amorphous phase of In-Ga-Zn-O with 3:1:2 cation stoichiometry, O atom (bonded to 2 In and 2 Zn; 3.21 Å from the defect) at an O vacancy (charge +2; the missing O was bonded to 3 In and 1 Zn; nearest metals In at 2.4 Å, In at 2.4 Å, In at 2.4 Å, Zn at 2.9 Å and In at 3.2 Å) / r²SCAN (remark: such values missed their lab check; a learned potential made the glass) / ¹⁷O NMR quadrupolar coupling parameter C_Q -2.20 MHz / electric field gradient asymmetry parameter 0.85
Si(110), with one H on each top Si atom, surface Si atom (bonded to H and 3 Si; 2.0 Å below the adsorbate-free surface's top heavy atom) beside reacted F2 (split into 2 × F (on Si)), coverage 0.80 per nm² / PBEsol ΔSCF on r²SCAN+rVV10 geometries (remark: other products may be lower) / silicon 2p3/2 ionisation energy referred to the adsorbate-free surface's vacuum level after calibration against a single measured line 104.16 eV / Si 2p3/2 binding energy shift relative to the substrate peak 0.14 eV
β-Si3N4(0001) with 6.0 OH/nm² and 6.0 NH/nm², bis(tert-butylimido)bis(dimethylamido)molybdenum adsorbed, A = 1.50 nm², P = 10 Pa / transition-state theory on rev-vdW-DF2//r²SCAN+rVV10 (remark: not checked against measurements; the slab has a lower form) / log10 of the equilibrium fractional coverage by the intact molecule at 250 °C, ignoring reactions -7.5
loss of one Cl atom from adsorbed MoO2Cl2 to the Mo(110) surface, leaving MoO2Cl* and Cl*, at an oxygen precoverage of 10.7 atoms per nm², slab cell with a surface area of 1.12 nm² / harmonic transition-state theory on r²SCAN+rVV10//rev-vdW-DF2 (remark: the same calculation in rev-vdW-DF2 missed its lab check on clean surfaces' barriers; the layer has a lower arrangement that the search missed; the barrier may be far too high, as the path may not begin at the reactant's lowest pose; the layer rearranges into a higher form than its reference, and a lower one may exist; no saddle was found on the path; may be too fast, as any rise to the separated fragments isn't counted) / log₁₀ of the reaction probability per gas-surface collision at 300 °C, without blocking by the layer 0.0
aqueous [GeF4-F]⁻, pre-attack state, target bond denoted by the dash / ωB97M-V/SMD//B3LYP-D4 / Ge-F Wiberg bond order (bond to the leaving group) 0.61 / IAO net charge q(Ge) of the central atom 1.98 e / IAO atomic charge on the departing F atom -0.58 e / orbital energy of the HOMO -12.819 eV / lowest unoccupied MO energy (orbital may be spatially diffuse) 0.613 eV
substitutional B at the Ru site 4.2 Å below the Al/Ru-terminated RuAl(110) surface, B moves off-site on relaxation / RPBE on rescaled rev-vdW-DF2 geometries (remark: the same calculation in rev-vdW-DF2 missed its lab check on pure metals) / E_form(B_Ru) with respect to BH3(g) − 3/2 H2(g) and solid Ru 1.34 eV
wz-Al0.67Sc0.33N with a cation-site La concentration of 2.08%, fully relaxed, single Al31Sc16LaN48 SQS / r²SCAN (remark: not checked against measurements) / cell length a 3.281 Å / c-axis lattice parameter 5.032 Å
CHCCHCC adsorbed on Ru(0001) / RPBE//rev-vdW-DF2 (remark: the same calculation in rev-vdW-DF2 missed its lab check) / formation energy referenced to gas-phase CH4 and H2 6.92 eV
gas-phase dissociative electron attachment e⁻ + CH2SiMe3 → CH3Si(CH2)CH3⁻ + CH3, parent molecule: trimethylsilylmethyl radical / PBE0-D3(BJ)//ωB97X-D3(BJ) (remark: not checked against measurements) / Eth (thermochemical, 0 K) 2.43 eV
[Ti(SO4)(H2O)5]²⁺(aq), pentagonal bipyramidal, singlet, ligand bound by 2 sulfuryl O; ligand, in any protonation state: sulfate / B3LYP-D4/C-PCM with no outer waters / highest normal-mode frequency (harmonic) 3798 cm^-1
wurtzite gallium(III) nitride, V_Ga-Sn_Ga associate, defect charge of -2 / r²SCAN (remark: such values missed their lab check, which had only other elements) / initial-state shift in Ga 2p core-electron binding energy (ΔCEBE) from its perfect-crystal value, for a single atom 2.8 Å from the defect center -0.95 eV / initial-state contribution to the Ga 2p XPS binding-energy shift from the pristine crystal, averaged over 2 atoms 3.5 Å from the defect centre -1.10 eV / initial-state shift in Ga 2p core-electron binding energy (ΔCEBE) from its perfect-crystal value, for a single atom 3.8 Å from the defect center -1.00 eV / initial-state contribution to the Ga 2p XPS binding-energy shift from the pristine crystal, averaged over 2 atoms 4.1 Å from the defect centre -1.12 eV / initial-state contribution to the Ga 2p XPS binding-energy shift from the pristine crystal, averaged over 2 atoms 4.5 Å from the defect centre -1.13 eV
low-density amorphous InGaZnO4 (5.53 g/cm³), O atom (bonded to 1 In, 1 Ga and 1 Zn at 1.84 to 2.07 Å), undefected host, quenched structure no. 4 / r²SCAN (remark: such values missed their lab check; a learned potential made the glass) / ¹⁷O NMR quadrupolar coupling parameter C_Q 4.83 MHz / electric field gradient asymmetry parameter 0.59